Simulation summary

PBEsol run on Ag2Rh3Zn (P4/mmm) finished: average volume per atom = 14.5 A^3/atom